Computed values

With DFT-r2SCAN, we obtain for Zr-on-Si substitution near the interface between an orthorhombic Hf₀.₅Zr₀.₅O₂(100) overlayer and amorphous SiO₂ (within a-SiO₂, 1.1 Å beyond interface 1, first shell of 4 O) (remark: one site in one model; one charge is only metastable; the same calculation in HSE06 missed its lab check) an ε(0/-1) above the valence band of orthorhombic-phase Hf₀.₅Zr₀.₅O₂ of 4.71 eV.